Calculated properties

Crystal  System  Functional  Remark  Result
amorphous Al59La41 oxide  -  r2SCAN+rVV10  a learned potential made the glass  site-averaged Al Born charge 2.66 e; site-averaged La Born charge 3.95 e; site-averaged O Born charge -2.13 e
amorphous Hf0.47Si0.31Zr0.22OxNy (N/(N+O) = 0.33)  -  r2SCAN+rVV10  a learned potential made the glass; this method failed its lab check; its conductivities tend to be low  κAF at 600 K 0.892 W/m-K
amorphous In57Ga33Sn10 oxide  -  r2SCAN+rVV10  a learned potential made the glass; this method failed its lab check; its conductivities tend to be low  κAF at 600 K 0.903 W/m-K
amorphous La2Hf2O7  holes trapped by the film itself  HSE06  this method missed its lab check; a learned potential made the glass  1σ site-to-site variation in the vertical trap level above EV, charge state change +1 to 0 0.18 eV